1. BaCuAgBiSb in P4/nmm, (112) surface, slab: large: RPBE (remark: relaxed again to a volume 8% larger than its try's) adsorption energy of S by RPBE -0.87 eV
2. RuGe53 in F-43m: r²SCANh calculated band gap 0.49 eV
3. monoclinic Ge₄Th₂Zr₃ in P2₁/c: DFT (r2SCAN) shear modulus 69 GPa, Young's modulus 172 GPa
4. orthorhombic CsO₆TaW (112) surface in Imma: DFT (r2SCAN) (remark: perhaps lowered by a distortion) surface energy 1.06 J/m2